| Formula | Case | Functional | Remark | Result |
|---|---|---|---|---|
| adsorbate-free Si(001)-(2×1) | reaction Si2Cl6(g) → Si2Cl5* + Cl* (dissociative adsorption; the two halves go to the two atoms of one dimer) at whichever two nearby dimer atoms give the lowest path (bare Si and bare Si), 2.36 nm² supercell | transition-state theory on RPBE//r2SCAN+rVV10 | r2SCAN+rVV10 missed its lab check on barriers; a lower path may exist | log10 of the rate of crossing the barrier in s⁻¹ (from the gas at 1 Torr, per free site, 400 °C) -4.5; log10 of the rate of crossing the barrier in s⁻¹ (from the gas at 1 Torr, per free site, 600 °C) -3.3; log10 of the rate of crossing the barrier in s⁻¹ (from the gas at 1 Torr, per free site, 800 °C) -2.6; log10 of the rate of crossing the barrier in s⁻¹ (from the gas at 1 Torr, per free site, 1000 °C) -2.0 |
| hydrogen-covered germanium (111) surface | reaction SiHCl3(g) + H* → SiHCl2* + HCl(g) (exchange with a surface group; the two bonds swap partners) at a surface Ge atom, 1.25 nm² supercell | transition-state theory on r2SCAN+rVV10 | not checked against measurements | log10 of the rate of crossing the barrier in s⁻¹ (from the gas at 1 Torr, per free site, 300 °C) -13.6; log10 of the rate of crossing the barrier in s⁻¹ (from the gas at 1 Torr, per free site, 400 °C) -11.2; log10 of the rate of crossing the barrier in s⁻¹ (from the gas at 1 Torr, per free site, 500 °C) -9.5; log10 of the rate constant of crossing the barrier in s⁻¹ (from the adsorbed state, 300 °C) -4.3; log10 of the rate constant of crossing the barrier in s⁻¹ (from the adsorbed state, 400 °C) -1.8; log10 of the rate constant of crossing the barrier in s⁻¹ (from the adsorbed state, 500 °C) 0.1 |
| hydroxylated α-cristobalite SiO₂(101) with 4.9 single silanols per nm² | reaction O-Zr(NMe2)3* + NH3 → O-Zr(NH2)(NMe2)2* + HNMe2 (co-reactant's ligand exchange; following O-H* + Zr(NMe2)4 → O-Zr(NMe2)3* + HNMe2; the grafted Zr is bonded to one O and one OH of the surface), 1.63 nm² supercell | transition-state theory on ωB97M-V//r2SCAN+rVV10 with a CCSD(T) cluster correction | r2SCAN+rVV10 missed its lab check on barriers; a barrierless path may exist; a lower path may exist | log10 of the rate of crossing the barrier in s⁻¹ (from the gas at 1 Torr, per free site, 100 °C) -4.0; log10 of the rate of crossing the barrier in s⁻¹ (from the gas at 1 Torr, per free site, 200 °C) -2.9; log10 of the rate of crossing the barrier in s⁻¹ (from the gas at 1 Torr, per free site, 300 °C) -2.1; log10 of the rate of crossing the barrier in s⁻¹ (from the gas at 1 Torr, per free site, 400 °C) -1.5; log10 of the rate constant of crossing the barrier in s⁻¹ (from the adsorbed state, 100 °C) -2.7; log10 of the rate constant of crossing the barrier in s⁻¹ (from the adsorbed state, 200 °C) 0.4 |
| chlorine-passivated silicon (001) surface with 2×1 periodicity | reaction Si2H6(g) + Cl* → SiH3* + SiH3Cl(g) (exchange with a surface group; the two bonds swap partners) at a surface Ge atom next to Si, 2.36 nm² supercell | transition-state theory on RPBE//r2SCAN+rVV10 | not checked against measurements | log10 of the rate of crossing the barrier in s⁻¹ (from the gas at 1 Torr, per free site, 400 °C) -22.3; log10 of the rate of crossing the barrier in s⁻¹ (from the gas at 1 Torr, per free site, 600 °C) -16.8; log10 of the rate of crossing the barrier in s⁻¹ (from the gas at 1 Torr, per free site, 800 °C) -13.4; log10 of the rate of crossing the barrier in s⁻¹ (from the gas at 1 Torr, per free site, 1000 °C) -11.0 |